First-principles data

BiFe4Ta4Sb3 (space group P-43m, #215) was studied in rSCAN, where its alloy formation enthalpy from the F-43m parent compounds TaFeSb and TaFeBi equals 4.313 meV/atom.